DFT results

MS2 gives ordered Mg<sub>0.5</sub>Zn<sub>0.5</sub>O (Cm) a calculated maximum gap around the Fermi energy of 1.886 eV and a calculated energy separation between the highest filled and lowest empty states of 1.886 eV. In experiments on Mg0.5Zn0.5O (alloy), the band gap is 4.5 eV (film).